First-principles data

When AuCuO4 (#38) is calculated with MACE-MPA-0 (machine-learned potential) (remark: doubtful: it relaxed to a cell whose proportions differ from the given one's by over 8%), the mean atomic volume is 12.3 A^3/atom.